DFT results

Within HSE06+D3, Pb2SeI2 (R-3m) is found to have an average volume per atom of 34.9 Å^3/atom.

Within r²SCAN+rVV10, monoclinic Cd6Si2As5I5 (C2, monoclinic) is found to have an average volume per atom of 30.1 Å^3/atom.